DFT results

| Compound | System | Theory | Remark | Result |
|---|---|---|---|---|
| Al(N(CH3)2)2 adsorbed on Al-terminated NiAl(100) | - | rev-vdW-DF2 | - | work function change on adsorption (one adsorbate per 1.0 nm²) -1.00 eV; highest harmonic wavenumber of the adsorbate 2999 cm-1 |
| Ru(EtCp)2 adsorbed on bare Ti(0001) | coverage 0.84 per nm², intact | r²SCAN+rVV10 | partly dissociated, with a bond stretched by over 18%; may include a change of the slab's magnetic state; the slab's magnetism is unchecked; the slab's magnetism is probably much exaggerated; at best metastable, as a reacted form is lower in r2SCAN+rVV10 | work function change on adsorption -0.92 eV |
| H/Al$_{3}$Ta(110) (adatom, Al-terminated surface, preadsorbed C$_{2}$H$_{5}$ at 4.3 nm⁻²) | 1.4 nm² surface supercell | rev-vdW-DF2 | - | work function change on adsorption -0.06 eV; highest harmonic wavenumber of the adsorbate 1502 cm-1 |